Simulation summary

With PBEsol+D3(BJ), we obtain for triclinic Al<sub>2</sub>Ga<sub>4</sub>PSb<sub>2</sub>As<sub>3</sub> (P1) (remark: doubtful: it includes the strain energy of another functional's geometry) an energy of mixing from Ga4Al2PAs5 and Ga4Al2PSb5 in the R3 structure of 9.027 meV/atom. Calculations on triclinic Al<sub>2</sub>Ga<sub>4</sub>PSb<sub>4</sub>As (P1) with PBEsol+D3(BJ) (remark: doubtful: it includes the strain energy of another functional's geometry) yield an energy of mixing from Ga4Al2PAs5 and Ga4Al2PSb5 in the R3 structure of 0.398 meV/atom.